Computed values

Crystal, Symmetry, System, Method, Remark, Result, measured
monoclinic BaSrCaLaTe4, P2/m, -, HSE, -, ΔE_f -1.87 eV per atom, -
tetragonal Ca2Ru4B2SnSi3, I4mm, -, r²SCAN, -, ΔE_f -0.52 eV per atom, -
monoclinic TiGa2F8, C2/m, "Ge at the Ga position, 1 of 6 replaced", r²SCAN, -, net spin magnetization integrated over the cell 1 μB; largest local magnetic moment (spin contribution) 0.563 μB, -
tetragonal CaMg4Pd2, P42/mnm, "Al at the Mg position, 1 of 16 replaced", SG4, doubtful: it includes the strain energy of another functional's geometry, ΔE_sub -0.44 eV, -
rhombohedral InAl2BP4, R3m, "neutral vacancy on the B sublattice, 32-atom supercell, referenced to the pure elements", BLYP, doubtful: it includes the strain energy of another functional's geometry, ΔE_f 1.03 eV, -
monoclinic Cd3Zn5Se4Te4, Cm, "Li at the Cd position (site 1 of 3), 1 of 9 replaced", r²SCAN, doubtful, net spin magnetization integrated over the cell 0.288 μB; largest local magnetic moment (spin contribution) 0.042 μB, -
tetragonal NbAu4(101) surface, I4/mmm, 8.6 Å thick, r²SCAN, -, D(E) averaged from about 0.2 eV below to about 0.2 eV above E_F 0.487 states/eV per atom, -
Be2ZnSe3, Cc, -, HSE, -, ΔE_f -0.90 eV per atom, -
triclinic NiV2F12, P-1, "neutral vacancy on the F sublattice (site 3 of 6), 45-atom supercell, referenced to the pure elements", HSE, doubtful: it includes the strain energy of another functional's geometry, ΔE_f 2.07 eV, -
monoclinic MgCd3SSe3(010) surface, Cm, 10.6 Å thick, GGA-PBEsol, -, surface energy σ 0.35 J/m², -
hexagonal Sc2Ni3Zn(10-10) surface, P63/mmc, 8.6 Å thick, r²SCAN+rVV10, -, workfunction 3.59 eV, -
MnPdS2, R-3m, "(11-20) surface, 9.3 Å film", r²SCAN, -, workfunction 5.05 eV, -
L21 DyAg2In, -, -, PBEsol+SOC, -, D(E) averaged from about 0.2 eV below to about 0.2 eV above E_F 2.048 states/eV per atom; largest local magnetic moment (spin contribution) 4.533 μB; largest orbital moment magnitude on any atom 3.124 μB, -
trigonal W3Se2Te4, P3m1, "In at the W position (site 2 of 3), 1 of 12 replaced", r²SCAN+rVV10, doubtful, computed largest eigenvalue gap in the neighborhood of the Fermi level 0.588 eV, -
monoclinic YPdAuZn5, C2/m, -, PET-MAD-S 1.6 (machine-learned potential), -, ΔE_f -0.42 eV per atom, -
Zr3TiTe8, R-3m, -, HSE12s, -, computed energy band gap 0.00 eV, -
tetragonal YPd5Si, P4/mmm, "Cu at the Pd position (12-fold site), 1 of 20 replaced", r²SCAN, -, ΔE_sub 1.20 eV, -
tetragonal LaRhGa6, P4/mmm, "neutral Ar in an interstitial position, 32-atom supercell", GGA-PBEsol, -, D(E) averaged from about 0.4 eV below to about 0.4 eV above E_F 0.326 states/eV per atom, -
hexagonal ZrPd2Sb, P63/mmc, -, r²SCAN+D3(BJ)-ATM, -, D(E) averaged from about 0.4 eV below to about 0.4 eV above E_F 0.512 states/eV per atom, -
cubic Mg4Rh7As6, Im-3m, "neutral Mg-on-As antisite defect, 34-atom supercell", OFR2, -, D(E) averaged from about 0.4 eV below to about 0.4 eV above E_F 0.312 states/eV per atom, -
tetragonal Ca2PtAu(110) surface, P4/mmm, 5.0 Å thick, GGA-PBEsol, -, workfunction 2.72 eV, -
monoclinic Ge7Si4C, Cm, "neutral vacancy on the Si sublattice (site 3 of 4), 36-atom supercell", r²SCAN, -, mean outward displacement of first-shell atoms from the defect site -0.285 angstrom; maximum displacement of a host atom from its unrelaxed position 0.544 angstrom, -
Cu3Au-type MnPt3, -, -, r²SCAN, -, unit-cell edge length a 3.908 angstrom, "a = 3.89 Å (Cu3Au type, X-ray diffraction)"
cubic TaRh7, Fm-3m, "neutral O in an interstitial position, 32-atom supercell", r²SCAN, -, D(E) averaged from about 0.4 eV below to about 0.4 eV above E_F 0.947 states/eV per atom, -
monoclinic Ca2Au2MgZn3Ga2, C2, -, r²SCAN, -, D(E) averaged from about 0.4 eV below to about 0.4 eV above E_F 0.401 states/eV per atom, -
trigonal Pt3SeTe5, P31m, "neutral Te-on-Pt antisite defect, 27-atom supercell, referenced to the pure elements", HSE, doubtful: it includes the strain energy of another functional's geometry, ΔE_f 2.36 eV, -
tetragonal TiRhCu2(100) surface, I4/mmm, 3.6 Å thick, rMS-RPBEl, -, D(E) averaged from about 0.2 eV below to about 0.2 eV above E_F 0.820 states/eV per atom, -
trigonal Sr3TiCr2O9, P3m1, "neutral vacancy on the O sublattice (next to 2 Cr), 45-atom supercell", HISS, -, net spin magnetization integrated over the cell 0.000 μB; largest local magnetic moment (spin contribution) 2.453 μB, -
tetragonal Mg2Sc2Pd, I4/mmm, "neutral Sc-on-Pd antisite defect, 25-atom supercell", r²SCAN, -, mean outward displacement of first-shell atoms from the defect site 0.167 angstrom; maximum displacement of a host atom from its unrelaxed position 0.230 angstrom, -
hexagonal Mn6Ge2P(10-10) surface, P-62m, 10.9 Å thick, r²SCAN, -, surface energy σ 1.68 J/m², -
ScSH, P-6m2, -, GGA-PBEsol, -, ΔE_f -1.52 eV per atom, -
monoclinic MnBiSe2I, C2/m, "Hf at the Bi position, 1 of 6 replaced", TPSSh, not the ground state, computed largest eigenvalue gap in the neighborhood of the Fermi level 1.060 eV; net spin magnetization integrated over the cell 29 μB; largest local magnetic moment (spin contribution) 4.509 μB, -